First-principles data

| Crystal | Space group | Functional | Remark | Result |
|---|---|---|---|---|
| BePd2Ni2 | I4/mmm, #139 | r2SCAN | - | mean atomic volume 11.7 Å3/atom |
| Cr7O12 | P1, #1 | r2SCAN+U | the magnetic order is undecided | site magnetic moment (max.) 2.46 Bohr magnetons; net magnetization 1.11 T; magnitude of the spin polarization at the Fermi level 100 %; FM stabilisation energy against the most favourable competing order 3 meV per magnetic atom |
| Ba2SeCl3 | I4/mmm, #139 | r2SCAN | - | mass density 3.86 g/cc; decomposition energy (negative if stable) 78 meV per atom; cohesive energy (E_coh) 4.29 eV atom⁻¹ |
| CdLiP | R-3m, #166 | r2SCAN | - | net magnetization 0.00 μB/atom |
| Ni3P4S2 | P2_1/c, #14 | r2SCAN | - | ΔEf -0.43 eV atom⁻¹ |
| Ba2CuUO6 | I4/m | r2SCAN | - | ΔEf -2.83 eV atom⁻¹ |
| CdLi2GeSe4 | I-42m, #121 | r2SCAN | - | ΔEf -0.89 eV atom⁻¹ |
| CuLi2Br4 | C2/m, #12 | r2SCAN | - | computed E_gap 0.86 eV |